[r²SCAN] rhombohedral CsRbHg3In in No. 160: enthalpy of formation = -0.22 eV per atom
[r²SCAN+U] triclinic FeSnF6 in No. 2: largest atomic magnetic moment = 3.49 μB, magnetization = 0.00 T, E(lowest non-FM order) − E(FM) = -2 meV per magnetic atom
[GGA-PBE] cubic Ti2C3 in No. 220: volume = 9.5 Å^3/atom
[r²SCAN+rVV10] trigonal Cs3Ba6Ge2Cl7 in No. 162: enthalpy of formation = -1.97 eV per atom